Simulation summary

PBEsol predicts that La4Ag3Cu intermetallic (space group P4/mmm, tetragonal) has a V/N of 25.5 Å3/atom. r²SCAN predicts that Pt2CaGeSi (space group P4/nmm, tetragonal) has a V/N of 18.1 Å3/atom. r²SCAN gives Y5PdTe4 (space group I4/m) a V/N of 28.7 Å3/atom. PBEsol gives Ba2Sr2N2FBr (space group P2/m) a V/N of 23.3 Å3/atom. PBEsol predicts that Th2N2S (space group P-3m1, trigonal) has a V/N of 18.8 Å3/atom. PBEsol predicts that CrRuPt4 intermetallic (space group Amm2, orthorhombic) has a V/N of 14.3 Å3/atom. PBEsol predicts that YRuCo2Ga4 intermetallic (space group R-3m, rhombohedral) has a V/N of 15.1 Å3/atom. r²SCAN gives BaCoSeSO8 (space group Cm) a V/N of 14.3 Å3/atom. MACE-MPA-0 (machine-learned potential) gives CaBiO3 (calcium bismuth oxide) (space group R-3, rhombohedral) a V/N of 15.4 Å3/atom. PBEsol gives CdMg4O5 (space group I-4) a V/N of 12.7 Å3/atom. r²SCAN gives HfTiTa2Ge2 (space group I4mm) a V/N of 17.7 Å3/atom. MACE-MPA-0 (machine-learned potential) predicts that Al3B2P5 (space group Imm2, orthorhombic) has a V/N of 16.9 Å3/atom.